First-principles data

The (100) surface of Ti2GeSi3 [C2] (6.3 Å film) was studied in MACE-MPA-0 (machine-learned potential), where its specific surface energy equals 1.7 J/m2.